Calculated properties

At the r2SCAN level, ordered MnGa<sub>0.5</sub>Al<sub>0.5</sub> (space group Pmmm) (spin polarization neglected) (remark: doubtful: it includes the strain energy of another functional's geometry) shows an energy relative to the ferromagnetic start of 1054 meV per Mn atom.

According to SCAN, IrCo<sub>3</sub> (space group P-6m2) has a volume of 11.6 Å³/atom.

At the PBEsol level, TiBiFe2O6 (space group R3) shows a lattice constant a of 5.270 Å, a lattice constant c of 14.06 Å, a density of 6.845 g/cm³, a mean distance to the nearest neighbour of 1.984 Å, a shortest distance from Fe to its first shell of neighbours of 1.951 Å and a longest distance from Fe to its first shell of neighbours of 2.153 Å.

According to LDA, ordered Sn<sub>0.5</sub>Ge<sub>0.5</sub>O (space group P4/nmm) (+1.5% equibiaxial strain in (001)) has a volume of 15.2 Å³/atom.

According to revPBE, CuSe (space group Fm-3m) (remark: doubtful: it includes the strain energy of another functional's geometry) has a formation energy of 0.01 eV/atom. Experiment gives CuSe (P63/mmc) a formation enthalpy of -39.5 kJ/mol, or -0.205 eV/atom (298 K).

According to PBE, LaYO<sub>3</sub> (space group P3m1) (ε = -2.25% along [1-100], all other strain components zero) has a mean distance to the nearest neighbour of 2.320 Å, a shortest distance from Y to its first shell of neighbours of 2.225 Å and a longest distance from Y to its first shell of neighbours of 2.237 Å.

At the HSE06@PBE level, Ga2AlAs3 (space group P3m1) shows a computed band gap of 1.64 eV.

According to r2SCAN, TiTaRuCo (space group P4mm) has a density of states within about 0.2 eV of the Fermi level of 0.488 states/eV per atom, a mean Fermi velocity of 3.531 10⁵ m/s, a spin polarisation near the Fermi level of 47.76 % and a largest spin moment on one atom of 1.636 μB.

At the vdW-DF-C09 level, Cs<sub>2</sub>BaSnI<sub>6</sub> (space group P4/m) ((001)-plane biaxial strain: +1%, cell clamped out of plane) shows a computed band gap of 1.54 eV.

According to r2SCAN+rVV10, PtGeSe2 (space group P4mm) (remark: doubtful: it includes the strain energy of another functional's geometry) has a formation energy of 0.01 eV/atom.

At the GFN1-xTB (tight binding) level, WS2 (space group P63/mmc) (+3.6% biaxial strain in the (0001) plane, other dimensions held) shows an electron effective mass of 0.53 m_e.

At the PBEsol level, La<sub>2</sub>ZrTiO<sub>7</sub> (space group Cmc2<sub>1</sub>) (ε = +2% along [100], all other strain components zero) shows a computed smallest direct gap of 3.070 eV.